{"formula": "monoclinic Sr3Mg2P4", "sg": "C2/m", "case": "(100)-plane biaxial strain: +1%", "xc": "r2SCAN", "average volume per atom [Å3/atom]": 24.9}